Simulation summary

Na2NiPdF8 (space group Cmmm); r2SCAN+U shifted to the HSE06 gap; refractive index along the a axis at 589 nm: 1.67; index of refraction along b at a wavelength of 589 nm: 1.63; refractive index at 589 nm for light polarized along c: 1.75
NaSrBO₃ (space group P2₁/c, #14); r2SCAN shifted to the HSE06 gap; refractive index n for 589 nm light polarised at 35° to the c axis: 1.65; index of refraction along b at a wavelength of 589 nm: 1.68; refractive index at 589 nm in a direction 25° from the a axis: 1.69
C₇H₃NO₆U (space group P2₁2₁2₁, #19); r2SCAN+rVV10 shifted to the HSE06 gap; refractive index along the a axis at 589 nm: 1.68; index of refraction along b at a wavelength of 589 nm: 1.81; refractive index at 589 nm for light polarized along c: 1.86
FeScO₃ (space group P6₃/mmc, #194); r2SCAN+U shifted to the HSE06 gap; real part of the refractive index at 589 nm with the electric field perpendicular to c: 2.22; refractive index at 589 nm for light polarized along c: 2.18
RbLi₆IrO₆ (space group R3̄m, #166); r2SCAN shifted to the HSE06 gap; real part of the refractive index at 589 nm with the electric field perpendicular to c: 2.37; refractive index at 589 nm for light polarized along c: 2.15
Ba₆Ge₂NF (space group P2₁/c, #14); r2SCAN+rVV10 shifted to the HSE06 gap; refractive index along the a axis at 589 nm: 3.27; index of refraction along b at a wavelength of 589 nm: 3.15; refractive index at 589 nm normal to the ab plane: 3.39
TbAlTeO₆ (space group P312, #149); r2SCAN shifted to the HSE06 gap; real part of the refractive index at 589 nm with the electric field perpendicular to c: 1.86; refractive index at 589 nm for light polarized along c: 1.83
C₁₁H₁₀N₄O (space group Aea2, #41); r2SCAN+rVV10 shifted to the HSE06 gap; refractive index along the a axis at 589 nm: 1.70; index of refraction along b at a wavelength of 589 nm: 2.08; refractive index at 589 nm for light polarized along c: 1.96
m-Ag₂Mo₂O₇; r2SCAN shifted to the HSE06 gap; RI at 589 nm (close to the ab-plane normal): 2.46; index of refraction along b at a wavelength of 589 nm: 2.48; refractive index at 589 nm in a direction 9° from the a axis: 2.51
KH₂Br (space group Pmmn, #59); r2SCAN+rVV10 shifted to the HSE06 gap; refractive index along the a axis at 589 nm: 1.55; index of refraction along b at a wavelength of 589 nm: 1.59; refractive index at 589 nm for light polarized along c: 1.55
T2-MgAl₂C₂ (space group P3̄m1, #164); r2SCAN shifted to the HSE06 gap; real part of the refractive index at 589 nm with the electric field perpendicular to c: 2.68; refractive index at 589 nm for light polarized along c: 2.93
BaPtTeO6 (space group P312); r2SCAN shifted to the HSE06 gap; real part of the refractive index at 589 nm with the electric field perpendicular to c: 2.10; refractive index at 589 nm for light polarized along c: 1.94
Li₃Er₃SnS₈ (space group R3̄m, #166); r2SCAN shifted to the HSE06 gap; real part of the refractive index at 589 nm with the electric field perpendicular to c: 2.57; refractive index at 589 nm for light polarized along c: 2.38
LiDy2CuO2Se2 (space group P-4m2); r2SCAN shifted to the HSE06 gap; real part of the refractive index at 589 nm with the electric field perpendicular to c: 2.60; refractive index at 589 nm for light polarized along c: 2.47
Ba₂Sr₂Sb₂S (space group I4/mmm, #139); r2SCAN+rVV10 shifted to the HSE06 gap; real part of the refractive index at 589 nm with the electric field perpendicular to c: 3.63; refractive index at 589 nm for light polarized along c: 3.40
CdZnSi₂As₄ (space group I4̄, #82); r2SCAN shifted to the HSE06 gap; real part of the refractive index at 589 nm with the electric field perpendicular to c: 3.83; refractive index at 589 nm for light polarized along c: 3.90